Calculated properties

[r2SCAN + a Boltzmann size-effect model] Mg2Ni3Si [R-3m], (10-10) top surface, current in that plane and perpendicular to [-12-10], single crystal with fully diffuse surfaces (remark: not checked against measurements; its bulk resistivity comes from a calculation that missed its lab check): film resistivity ρ at t = 5 nm, T = 295 K = 14.6 micro-ohm cm, film resistivity ρ at t = 10 nm, T = 295 K = 10.6 micro-ohm cm, film resistivity ρ at t = 20 nm, T = 295 K = 8.61 micro-ohm cm
[PBEsol + a Boltzmann size-effect model] In2PdLi [Fm-3m], no grain boundaries, completely diffuse surface scattering, orientation average (remark: not checked against measurements; its bulk resistivity comes from a calculation that missed its lab check): film resistivity ρ at t = 5 nm, T = 295 K = 21.7 micro-ohm cm, film resistivity ρ at t = 10 nm, T = 295 K = 16.0 micro-ohm cm, film resistivity ρ at t = 20 nm, T = 295 K = 12.8 micro-ohm cm, film resistivity ρ at t = 50 nm, T = 295 K = 10.9 micro-ohm cm
[r2SCAN + a Boltzmann size-effect model] AlB2-type MgB2 [P6/mmm], single-crystalline, (10-10) top surface, in-plane current with I ⟂ [-12-10], specularity parameter p = 0 at all surfaces (remark: not checked against measurements; its bulk resistivity comes from a calculation that missed its lab check): film resistivity ρ at t = 5 nm, T = 295 K = 15.8 micro-ohm cm, film resistivity ρ at t = 10 nm, T = 295 K = 11.4 micro-ohm cm, film resistivity ρ at t = 20 nm, T = 295 K = 8.79 micro-ohm cm
[PBEsol + a Boltzmann size-effect model] D022 TaPd3 [I4/mmm], averaged over orientations, single crystal with fully diffuse surfaces (remark: not checked against measurements; its bulk resistivity comes from a calculation that missed its lab check): film resistivity ρ at t = 5 nm, T = 295 K = 23.8 micro-ohm cm, film resistivity ρ at t = 10 nm, T = 295 K = 17.0 micro-ohm cm, film resistivity ρ at t = 20 nm, T = 295 K = 13.3 micro-ohm cm, film resistivity ρ at t = 50 nm, T = 295 K = 11.0 micro-ohm cm
[r2SCAN + a Boltzmann size-effect model] B2 ZnAu [Pm-3m], (001) single crystal, transport along [100], fully diffuse surface scattering (p = 0) (remark: not checked against measurements; its bulk resistivity comes from a calculation that missed its lab check; the phonons aren't converged; the lattice has imaginary phonons at 295 K in one or more functionals): film resistivity ρ at t = 5 nm, T = 295 K = 21.1 micro-ohm cm, film resistivity ρ at t = 10 nm, T = 295 K = 15.9 micro-ohm cm, film resistivity ρ at t = 20 nm, T = 295 K = 13.1 micro-ohm cm
[r2SCAN + a Boltzmann size-effect model] B2 NiAl [Pm-3m], (001) top surface, current along [100], single crystal with fully diffuse surfaces (remark: not checked against measurements; its bulk resistivity comes from a calculation that missed its lab check): film resistivity ρ at t = 5 nm, T = 295 K = 13.5 micro-ohm cm, film resistivity ρ at t = 10 nm, T = 295 K = 10.0 micro-ohm cm, film resistivity ρ at t = 20 nm, T = 295 K = 7.85 micro-ohm cm
[r2SCAN + a Boltzmann size-effect model] LuSi [Cmcm], (010) single crystal, transport along [001], fully diffuse surface scattering (p = 0) (remark: not checked against measurements; its bulk resistivity comes from a calculation that missed its lab check): film resistivity ρ at t = 5 nm, T = 295 K = 13.9 micro-ohm cm, film resistivity ρ at t = 10 nm, T = 295 K = 11.6 micro-ohm cm, film resistivity ρ at t = 20 nm, T = 295 K = 10.4 micro-ohm cm
[r2SCAN + a Boltzmann size-effect model] half-Heusler SnCuMg, (110) single crystal, transport along [1-10], fully diffuse surface scattering (p = 0) (remark: not checked against measurements; its bulk resistivity comes from a calculation that missed its lab check): film resistivity ρ at t = 5 nm, T = 295 K = 12.7 micro-ohm cm, film resistivity ρ at t = 10 nm, T = 295 K = 9.63 micro-ohm cm, film resistivity ρ at t = 20 nm, T = 295 K = 7.78 micro-ohm cm
[PBEsol + a Boltzmann size-effect model] LiRhIn2 [Fm-3m], averaged over orientations, single crystal with fully diffuse surfaces (remark: not checked against measurements; its bulk resistivity comes from a calculation that missed its lab check): film resistivity ρ at t = 5 nm, T = 295 K = 17.0 micro-ohm cm, film resistivity ρ at t = 10 nm, T = 295 K = 12.7 micro-ohm cm, film resistivity ρ at t = 20 nm, T = 295 K = 10.4 micro-ohm cm, film resistivity ρ at t = 50 nm, T = 295 K = 9.07 micro-ohm cm
[r2SCAN + a Boltzmann size-effect model] InPdLu [P-62m], (11-20) single crystal, transport along [0001], fully diffuse surface scattering (p = 0) (remark: not checked against measurements; its bulk resistivity comes from a calculation that missed its lab check; the phonons aren't converged): film resistivity ρ at t = 5 nm, T = 295 K = 29.1 micro-ohm cm, film resistivity ρ at t = 10 nm, T = 295 K = 27.1 micro-ohm cm, film resistivity ρ at t = 20 nm, T = 295 K = 26.2 micro-ohm cm
[r2SCAN + a Boltzmann size-effect model] Pd2B [Pnnm], single-crystalline, (001) top surface, in-plane current with I ⟂ [100], specularity parameter p = 0 at all surfaces (remark: not checked against measurements; its bulk resistivity comes from a calculation that missed its lab check): film resistivity ρ at t = 5 nm, T = 295 K = 13.9 micro-ohm cm, film resistivity ρ at t = 10 nm, T = 295 K = 10.9 micro-ohm cm, film resistivity ρ at t = 20 nm, T = 295 K = 9.36 micro-ohm cm
[r2SCAN + a Boltzmann size-effect model] FeB-type HfSi, no grain boundaries, completely diffuse surface scattering, orientation average (remark: not checked against measurements; its bulk resistivity comes from a calculation that missed its lab check): film resistivity ρ at t = 5 nm, T = 295 K = 46.1 micro-ohm cm, film resistivity ρ at t = 10 nm, T = 295 K = 32.8 micro-ohm cm, film resistivity ρ at t = 20 nm, T = 295 K = 25.4 micro-ohm cm, film resistivity ρ at t = 50 nm, T = 295 K = 20.7 micro-ohm cm